| formula | symmetry | case | functional | remark | result |
|---|---|---|---|---|---|
| Bi2O2(TeO3) | Aem2 | interstitial Bi | r2SCAN+rVV10 with HSE06 band edges | further charges may be stable | transition level ε(+/3+) measured from the VBM 1.81 eV; transition level ε(+/3+) measured down from the CBM 1.33 eV |
| Gd2WO6 | P212121, orthorhombic | (001) surface, top layer O, then O, O and W | r²SCAN | - | calculated energy gap at the surface 3.26 eV |